Calculated properties

WC (space group P-6m2), Li migration by the vacancy mechanism, on W's site, paired with a vacancy of W by PBEsol on r²SCAN geometries (remark: the same calculation in r2SCAN missed its lab check) -> diffusion activation energy at constant vacancy concentration 2.55 eV
TaC (space group Fm-3m), Cu migration by the vacancy mechanism, on C's site, paired with a vacancy of C by optB86b-vdW on r²SCAN geometries (remark: the same calculation in r2SCAN missed its lab check) -> diffusion activation energy at constant vacancy concentration 2.79 eV
titanium trialuminide (space group I4/mmm), Zr diffusing by the vacancy mechanism, on Al's site, paired with a vacancy of Al by RPBE on r²SCAN geometries (remark: the same calculation in r2SCAN missed its lab check; an upper bound) -> diffusion activation energy at constant vacancy concentration 0.94 eV
hafnium nitride (space group Fm-3m), Al diffusing by the vacancy mechanism, on Hf's site, paired with a vacancy of Hf by r²SCAN (remark: this method missed its lab check) -> diffusion activation energy at constant vacancy concentration 4.05 eV
tungsten disilicide (space group I4/mmm), Ru diffusing by the vacancy mechanism, on W's site, paired with a vacancy of W by optB86b-vdW on r²SCAN geometries (remark: the same calculation in r2SCAN missed its lab check; may not be converged with the cell's size; an upper bound) -> diffusion activation energy at constant vacancy concentration 6.25 eV
ruthenium aluminide (space group Pm-3m), Fe diffusing by the vacancy mechanism, on Al's site, paired with a vacancy of Al by PBEsol on r²SCAN geometries (remark: the same calculation in r2SCAN missed its lab check; the vacancy wasn't relaxed in its final electronic state) -> diffusion activation energy at constant vacancy concentration 4.03 eV
Ti2CN (space group I4_1/amd), Ti-vacancy-assisted migration of Ti-site Mo, an ordered alloy by PBEsol on r²SCAN geometries (remark: the same calculation in r2SCAN missed its lab check) -> diffusion activation energy at constant vacancy concentration 4.41 eV
pentatitanium trisilicide (space group P6_3/mcm), Na diffusing by the vacancy mechanism, on Ti's site, paired with a vacancy of Ti by r²SCAN (remark: this method missed its lab check) -> diffusion activation energy at constant vacancy concentration 2.66 eV
scandium trialuminide (space group Pm-3m), Cu diffusing by the vacancy mechanism, on Al's site, paired with a vacancy of Al by r²SCAN (remark: this method missed its lab check) -> diffusion activation energy at constant vacancy concentration 1.22 eV
nickel monosilicide (space group Pnma), Ag diffusing by the vacancy mechanism, on Si's site, paired with a vacancy of Si, axes b < a < c by r²SCAN (remark: this method missed its lab check; an upper bound) -> diffusion activation energy at constant vacancy concentration 1.44 eV
tantalum disilicide (space group P6_222), Mn diffusing by the vacancy mechanism, on Ta's site, paired with a vacancy of Ta by PBEsol on r²SCAN geometries (remark: the same calculation in r2SCAN missed its lab check; an upper bound; a lower path may be missing) -> diffusion activation energy at constant vacancy concentration 5.52 eV
molybdenum disilicide (space group I4/mmm), Ag diffusing by the vacancy mechanism, on Mo's site, paired with a vacancy of Mo by r²SCAN (remark: this method missed its lab check; may not be converged with the cell's size; an upper bound) -> diffusion activation energy at constant vacancy concentration 6.09 eV
copper dialuminide (space group I4/mcm), Ag diffusing by the vacancy mechanism, on Al's site, paired with a vacancy of Al by RPBE on r²SCAN geometries (remark: the same calculation in r2SCAN missed its lab check) -> diffusion activation energy at constant vacancy concentration 0.36 eV